Simulation summary

r2SCAN predicts that AlLu4SiNO8 (#14) has an electron band mass of 0.43 m_e.
HSE06+D3 gives C2HgN2 (#122) an electron band mass of 1.35 m_e.
r2SCAN+D3(BJ) gives C8H10N14O4 (#2) (remark: doubtful) an electron band mass of 4.37 m_e.
PBEsol predicts that ordered In0.75Al0.25P0.5As0.5 (#35) has an electron band mass of 0.06 m_e.
r2SCAN+D3(BJ) gives CSe2 (carbon diselenide) (#136) (shear strain of +2.25% between the [110] and [001] directions) an electron band mass of 1.13 m_e.
PBEsol gives CuAlTe2 (I-42d) (+0.8% uniaxial strain along [100]) an electron band mass of 0.10 m_e.
revTPSS gives MgCd2Hg2S5 (R3m) an electron band mass of 0.09 m_e.
HSE06+D3 predicts that C2N4O4S3 (#15) (under an applied pressure of 1.5 GPa) has an electron band mass of 2.93 m_e.